[PBEsol on HSE06 geometries] zinc-blende BN, nitrogen vacancy complexed with a carbon substitutional on nitrogen, charge +1, spin 1/2, about Cs symmetry, nucleus: B with 3 N at 1.57 Å and 1 C at 1.62 Å, 5.28 Å from the atom with the most spin: ¹¹B isotropic HFCC = 12.3 MHz, ¹¹B anisotropic hyperfine constant b (A∥ = a + 2b) = 2.12 MHz, e²qQ/h for ¹¹B = -0.75 MHz, local spin population from Voronoi analysis = 0.019 electrons